- Sc9HfAl2 (P4/mmm), neutral scandium antisite on the aluminum site, 24 atoms per supercell, pure elements as reference: SevenNet-0 (machine-learned potential) defect formation energy 1.2 eV
- CaGe3S4 (Pm), neutral calcium vacancy, 32 atoms per supercell, pure elements as reference: MACE-MPA-0 (machine-learned potential) (remark: doubtful: it includes the strain energy of another functional's geometry) defect formation energy 4.1 eV
- HgZnSSe (Pm), neutral sulfur antisite on the selenium site (next to 3 Hg and 1 Zn), 32 atoms per supercell, pure elements as reference: DFT (r2SCAN) defect formation energy -0.1 eV
- Sc3Ir3Ge2Si (P31m), neutral iridium vacancy, 27 atoms per supercell, pure elements as reference: hybrid DFT (HSE06) (remark: doubtful: it includes the strain energy of another functional's geometry) defect formation energy 3.2 eV
- Sr2CaLaIr (P4/mmm), neutral iridium vacancy, 30 atoms per supercell, pure elements as reference: r²SCAN+SOC (remark: doubtful: it includes the strain energy of another functional's geometry) defect formation energy 1.0 eV
- Sn2Ge5C (Pm), neutral tin vacancy (next to 3 Ge and 1 Sn), 32 atoms per supercell, pure elements as reference: MACE-MPA-0 (machine-learned potential) defect formation energy 0.6 eV
- HfFe4Pt (F-43m), neutral Hf vacancy, 24-atom cell, from the pure elements: hybrid DFT (HSE06) (remark: doubtful: it includes the strain energy of another functional's geometry) defect formation energy 3.4 eV
- RbMnO6I (P312), neutral Mn interstitial, 27-atom cell, from the pure elements: DFT-PBEsol defect formation energy 1.7 eV
- Ba4SSe3 (R-3m), neutral selenium antisite on the sulfur site, 32 atoms per supercell, pure elements as reference: DFT-PBEsol defect formation energy 0.2 eV
- Sc4As3S (Cmmm), neutral arsenic interstitial, 32 atoms per supercell, pure elements as reference: optB88-vdW (remark: doubtful: it includes the strain energy of another functional's geometry) defect formation energy 4.0 eV
- LaMn2Rh3 (P6/mmm), neutral manganese vacancy, 36 atoms per supercell, pure elements as reference: DFT (r2SCAN) defect formation energy 1.7 eV
- Zr2VS4Te2 (Cm), neutral vanadium antisite on the zirconium site (4-fold site), 27 atoms per supercell, pure elements as reference: HSE06+D3(BJ) (remark: doubtful: it includes the strain energy of another functional's geometry) defect formation energy 2.4 eV
- Mg3Y3Au2Cu (P31m), neutral magnesium antisite on the yttrium site, 27 atoms per supercell, pure elements as reference: SOGGA11 (remark: doubtful: it includes the strain energy of another functional's geometry) defect formation energy 0.6 eV
- TaAu2Cu (P4/mmm), neutral oxygen interstitial, 32 atoms per supercell, pure elements as reference: hybrid DFT (HSE06) (remark: doubtful: it includes the strain energy of another functional's geometry) defect formation energy -1.7 eV
- Sr2LuNbO6 (P2_1/c), neutral lutetium vacancy, 40 atoms per supercell, pure elements as reference: DFT (r2SCAN) defect formation energy 14.1 eV
- Y5C (R-3m), neutral carbon interstitial, in the yttrium-rich limit, using a cell of 24 atoms: r²SCAN+D3(BJ)+SOC (remark: doubtful: it includes the strain energy of another functional's geometry) defect formation energy 0.2 eV
- V6WGe (Amm2), neutral germanium antisite on the vanadium site (site 1 of 4), 32 atoms per supercell, pure elements as reference: DFT (r2SCAN) defect formation energy -1.1 eV
- Sc4CdZnO8 (F-43m), neutral oxygen interstitial, 28 atoms per supercell, pure elements as reference: MACE-MPA-0 (machine-learned potential) defect formation energy 1.2 eV
- Sc8CN3S3 (R-3m), neutral N interstitial, 30-atom cell, from the pure elements: DFT-PBEsol defect formation energy -2.9 eV
- TaFe2Ni9 (P4/mmm), neutral iron vacancy, 48 atoms per supercell, pure elements as reference: DFT (r2SCAN) defect formation energy 1.7 eV
- Ti3Ru2Au (P4/mmm), neutral titanium antisite on the gold site, 24 atoms per supercell, pure elements as reference: optB88-vdW (remark: doubtful: it includes the strain energy of another functional's geometry) defect formation energy 0.5 eV
- La2Pd4InGe3 (P-4m2), neutral oxygen interstitial, 30 atoms per supercell, pure elements as reference: BLYP (remark: doubtful: it includes the strain energy of another functional's geometry) defect formation energy -2.3 eV
- Mg3Cd4ZnO8 (Pmm2), neutral magnesium vacancy (site 2 of 2), 32 atoms per supercell, pure elements as reference: AM05 (remark: doubtful: it includes the strain energy of another functional's geometry) defect formation energy 7.5 eV
- Ca2TaIr4Si3 (P-4m2), neutral silicon antisite on the iridium site (site 1 of 3), 30 atoms per supercell, pure elements as reference: vdW-DF-cx (remark: doubtful: it includes the strain energy of another functional's geometry) defect formation energy 1.8 eV
- TiHfTaSe6 (P3m1), neutral tantalum interstitial, 36 atoms per supercell, pure elements as reference: r²SCAN-L (remark: doubtful: it includes the strain energy of another functional's geometry) defect formation energy -0.4 eV
- CdS (R3m), neutral oxygen interstitial, in the sulfur-rich limit, using a cell of 40 atoms: DFT-PBEsol defect formation energy 0.1 eV
- Ca3Pd2Ag7 (C2/m), neutral hydrogen interstitial, 36 atoms per supercell, pure elements as reference: DFT (r2SCAN) defect formation energy -0.1 eV
- Ti3CuGa3 (C2/m), neutral titanium antisite on the gallium site (next to 1 Cu, 3 Ga and 7 Ti), 42 atoms per supercell, pure elements as reference: r²SCAN+SOC (remark: doubtful: it includes the strain energy of another functional's geometry) defect formation energy 1.5 eV
- TiSn3S6Te2 (P3m1), neutral sulfur vacancy (site 5 of 6), 36 atoms per supercell, pure elements as reference: SOGGA (remark: doubtful: it includes the strain energy of another functional's geometry) defect formation energy 1.5 eV
- Mg2Ru2P (C2/m), neutral H interstitial, 30-atom cell, from the pure elements: DFT (LDA) (remark: doubtful: it includes the strain energy of another functional's geometry) defect formation energy 0.0 eV
- In8P4As3Sb (P3m1), neutral indium interstitial, 48 atoms per supercell, pure elements as reference: hybrid DFT (HSE06) (remark: doubtful: it includes the strain energy of another functional's geometry) defect formation energy 2.3 eV
- Na2BiSbTe4 (P2/m), neutral antimony antisite on the bismuth site, 32 atoms per supercell, pure elements as reference: DFT (LDA) defect formation energy 0.3 eV